DFT results

We ran PBEsol on rescaled r2SCAN geometries (VASP) on substitutional Hf on the Si site at the (3,1) single Shockley stacking fault on the (0001) plane in SiC (P63mc) (4H structure, Zhdanov indices listed towards the silicon face, 0 charge state, its cubic site in the unfaulted crystal taken as zero) (remark: not checked against measurements) and found that its E_site (cubic stacking, 0.9 Å from the fault midplane toward the anion face) is 0.173 eV, its E_site at d = 1.6 Å from the fault center (cation-face side, hexagonal layer) is 0.172 eV and its E_site at d = 4.1 Å from the fault center (cation-face side, hexagonal layer) is 0.001 eV.